DFT results

Formula & Space group & Case & Theory & Remark & Result & experiment \\
\hline
MgAg3 & P63/mmc & (0001) surface, 4.7 Å film & r2SCAN+SOC & - & density of states within about 0.2 eV of the Fermi energy 0.338 states/eV per atom & - \\
orthorhombic Ru3NbTa2GeSi2 & #38 & - & N12 & doubtful: the cell and its end members may not have kept one structure & ΔH_mix relative to Ta3Ru3GeSi2 (P-62m) and Nb3Ru3GeSi2 (P-62m) -1.506 meV atom⁻¹ & - \\
Ba2InSbO6 & Fm-3m & Ga substituting for In, 1 in 4 & HSE06 & - & computed maximum bandgap in the neighbourhood of the Fermi energy 2.415 eV; computed electronic gap between occupied and empty levels 2.415 eV & - \\
orthorhombic ZnRu2V & #71 & - & r2SCAN+SOC & - & computed band gap 0.00 eV & - \\
Ca3Al2Ge4 & C2/m & (110) surface, 11.5 Å film & PET-OMAD-S (machine-learned potential) & - & specific surface energy 0.82 J m⁻² & - \\
orthorhombic Cu2SrO2 & #70 & Ga atom occupying a Cu lattice site (Ga_Cu), site fraction 1/12 & mBEEF & doubtful: it includes the strain energy of another functional's geometry & substitution energy 0.01 eV & - \\
hexagonal CoMn3 & #194 & Ni atom occupying a Mn lattice site (Ni_Mn), site fraction 1/18 & LDA & - & density of states within about 0.4 eV of the Fermi energy 1.123 states/eV per atom & - \\
AuBi2As & - & (11-20) film, about 10 Å thick (on the ordered crystal's own axes), with Ag for the outermost Au & HSE06 & - & work function 4.23 eV & - \\
Te2As2S & R-3m & sheet, 1 layer & LDA & - & formation energy per atom -0.08 eV/atom & - \\
tetragonal PdBaSi3 & #107 & - & MACE-MPA-0 (machine-learned potential) & - & cell volume per atom 20.2 Å3/atom & - \\
scheelite-type lutetium orthovanadate & - & Dy atom occupying a Lu lattice site (Dy_Lu), with 25% dysprosium & HSE06 & - & M_tot per cell 5 μB; highest spin moment of any atom 4.915 μB & - \\
andalusite (Al2SiO5) & - & Ni atom occupying an Al lattice site (Ni_Al) (6-fold site), site fraction 1/8 & PBEsol & doubtful & computed maximum bandgap in the neighbourhood of the Fermi energy 2.553 eV & undoped Al2SiO5 (andalusite, Pnnm): band gap = 9.2 eV (300 K, normal-incidence specular reflectance) \\
monoclinic BaTeSe2 (001) & #15 & film 3.6 angstroms in thickness & MGGAC & - & CBM depth below vacuum 3.16 eV & - \\
trigonal W4NbTa & #164 & Zr atom occupying a Ta lattice site (Zr_Ta), site fraction 1/6 & PBEsol & - & density of states within about 0.4 eV of the Fermi energy 0.516 states/eV per atom & - \\
Cu2AsSe2S & Cmc21 & - & PET-OMat-S (machine-learned potential) & - & cell volume per atom 22.5 Å3/atom & - \\
MoIr2Co & I4/mmm & (100) surface, 5.7 Å film & HSE06 & - & computed band gap 0.00 eV & - \\